When nickel diffusing by the vacancy mechanism in Si2 W1 (I4/mmm, No. 139) (substitutional on the Si site, paired with a Si vacancy, chemical potentials limited by the elemental phases or spontaneous vacancy formation, competing compounds neglected) is calculated with r²SCAN (remark: this method missed its lab check; may not be converged with the cell's size; a lower, disordered structure isn't counted; diffusion in real samples may be far faster), the Ea for diffusion, equilibrium cv, W-rich is 2.47 eV and the Ea for diffusion, equilibrium cv, Si-rich is 2.94 eV. We ran r²SCAN+rVV10//rev-vdW-DF2 on the reaction Co(CH2CHCH2)* → Co* + CH2CHCH2* on Si-terminated CoSi2(111) precovered with 16.1 Si per nm² (1.12 nm² of surface per periodic cell) (remark: the same calculation in rev-vdW-DF2 missed its lab check on clean surfaces' barriers) and found that its transition-state energy relative to the adsorbed reactant is 0.97 eV, its ETS − E(separately adsorbed products) is 0.73 eV and its TS energy shift, covered minus clean surface, gas-referenced is 0.69 eV. We ran scalar-relativistic CCSD(T) on an isolated pair of neutral Rb and Sb atoms (lowest electronic state found, relative to the separate atoms) (remark: not checked against measurements) and found that its pair potential V(r) at r = 2.6 Å is 0.540 eV, its pair potential V(r) at r = 2.8 Å is -0.160 eV and its pair potential V(r) at r = 3 Å is -0.641 eV. We ran r²SCAN on an O atom (bonded to 2 Ga and 1 Zn; 3.10 Å from the defect) at interstitial H (charge -1; as a hydroxyl; nearest metals Zn at 2.4 Å, Zn at 2.4 Å, Ga at 2.6 Å, In at 2.9 Å and In at 3.5 Å) in amorphous InGaZnO4 of low density (5.24 g/cm³) (remark: not checked against measurements; a learned potential made the glass; it may ionize in a larger cell; metals trap two of the electrons, and in HSE06 such forms are almost never as stable as charge +1; without the cell's charged background, about 0.2 eV higher per unit of positive charge; with the core hole its sign may differ) and found that its O 1s binding energy shift in the initial-state approximation, relative to the O mean in the pristine film is -0.01 eV and its initial-state ΔBE(O 1s) vs. the same atom without the defect is 0.03 eV. We ran r²SCAN+rVV10 on a surface Ru atom (bonded to H and 12 Ru; 2.1 Å below the adsorbate-free surface's top heavy atom; one of 3 alike) beside reacted SiI4 (split into I3Si (on Ru) and I (on Ru)) on Ru(0001) slab with H adatoms in threefold fcc sites at full monolayer coverage (at a coverage of 0.99/nm²) (remark: other products may be lower) and found that its d_Ru-H is 1.97 Å, its smallest bonded Ru–Ru distance is 2.59 Å and its d_max(Ru–Ru) is 2.76 Å. We ran CCSD(T)//ωB97X-D3(BJ) on the OsOF⁻ + O dissociation channel of electron attachment to an isolated OsO2F molecule (remark: not checked against measurements; some of this molecule's thresholds have a large triples correction) and found that its reaction threshold energy from thermochemistry at 0 K is 3.19 eV. When the mean line of the regular O atoms inside the amorphous SiO2 in a stack of a-La2O3/a-SiO2 stack is calculated with r²SCAN ΔSCF on HSE06 geometries (remark: one small model of the interface; includes this model's interface dipole), the EB(O 1s) with respect to the VBM of a-La2O3, calibrated with a single experimental peak is 531.42 eV. We ran r²SCAN-D4//ωB97X-D3(BJ) on the gas-phase dissociative ionization e⁻ + TiMeF2 → TiF2⁺ + CH3 + 2 e⁻ (remark: not checked against measurements) and found that its reaction threshold energy from thermochemistry at 0 K is 10.56 eV.